Task: estimate the r²SCAN result for Sc2WO6 (P42/mnm).
Answer: lattice contribution to the thermal conductivity at 300 K, maximized over direction (Boltzmann equation, r2SCAN functional) 10.42 W m-1 K-1

Task: estimate the r²SCAN+rVV10 result for BiInS (C2/m).
Answer: lattice contribution to the thermal conductivity at 300 K, maximized over direction (Boltzmann equation, r2SCAN functional) 6.21 W m-1 K-1

Task: estimate the r²SCAN result for α-Al2O3 (R-3c).
Answer: lattice contribution to the thermal conductivity at 300 K, maximized over direction (Boltzmann equation, r2SCAN functional) 38.14 W m-1 K-1

Q: What does r²SCAN give for CoScTe (F4̄3m)?
A: The lattice contribution to the thermal conductivity at 300 K, maximized over direction (Boltzmann equation, r2SCAN functional) is 15.01 W m-1 K-1.

Task: estimate the r²SCAN result for BaTa₂O₃(PO₄)₂ (R3̄c).
Answer: lattice contribution to the thermal conductivity at 300 K, maximized over direction (Boltzmann equation, r2SCAN functional) 2.05 W m-1 K-1

Q: What does r²SCAN give for Cd₅Se₄S (I4̄) (temperature: 300)?
A: The lattice contribution to the thermal conductivity at 300 K, maximized over direction (Boltzmann equation, r2SCAN functional) is 7.93 W m-1 K-1, the κL (avg., isotopically pure, 300 K, r2SCAN-BTE) is 7.51 W m-1 K-1, the relative weight of four-phonon processes in the scattering of heat-conducting phonons at 300 K (r2SCAN Boltzmann transport) is 37.5 %, the phonon mean free path at 50% cumulative lattice thermal conductivity at 300 K (BTE, r2SCAN) is 241.1 nm, the a-axis lattice thermal conductivity at 300 K (r2SCAN, phonon BTE) is 7.93 W m-1 K-1 and the lattice contribution to the thermal conductivity along b at 300 K (Boltzmann transport, r2SCAN meta-GGA) is 7.93 W m-1 K-1.

Q: What does r²SCAN give for GeSi₇O₁₆ (Immm)?
A: The lattice contribution to the thermal conductivity at 300 K, maximized over direction (Boltzmann equation, r2SCAN functional) is 49.92 W m-1 K-1.

Task: estimate the r²SCAN result for Mg₂CdTe₃ (Cc).
Answer: lattice contribution to the thermal conductivity at 300 K, maximized over direction (Boltzmann equation, r2SCAN functional) 5.54 W m-1 K-1